First-principles data

crystal; symmetry; case; method; result; lab value
Zn2GeSiN4; I-42m; -; B3PW91; calculated band gap 3.53 eV; -
trigonal Cu4Ag3Sn3; P3m1, trigonal; -4.5% equibiaxial strain in (0001); MS-PBEl; density of states within about 0.2 eV of the Fermi level 0.364 states/eV per atom; -
Sr2MgNbO6; C2/m; -3% biaxial strain in the (001) plane; PET-OMat-S (machine-learned potential); volume 12.8 Å³ per atom; -
B2 CoFe; Pm-3m; +3% biaxial strain in the (110) plane; HSEsol; "density of states within about 0.2 eV of the Fermi level 0.151 states/eV per atom; spin polarisation near the Fermi level 54.07 %; largest spin moment on one atom 3.313 μB"; unstrained CoFe (Pm-3m): ordered moment = 2.8 μB (for Fe, ordered alloy, approximate, neutron diffraction and magnetization)
tetragonal Sr2PdH4; I4/mmm, tetragonal; -; r2SCAN; mean electron effective mass 0.43 electron masses; -
Ga3Al2As5; I-4m2; +1.5% uniaxial strain along [100]; r2SCAN; "hole mass (harmonic mean over directions) 0.182 m_e; energy relative to the unstrained cell 1.834 meV/atom; uniaxial stress, positive in tension 1.752 GPa"; -
trigonal Cr2TiW2N5; P3m1, trigonal; -; PBEsol; volume 9.1 Å³ per atom; -
WCo7; Fm-3m; -; PBEsol+SOC; calculated band gap 0.00 eV; -